Simulation summary

Mn₈Rh (I4/mmm, No. 139), (100) surface by r²SCAN => γ_surf 1.6 J m-2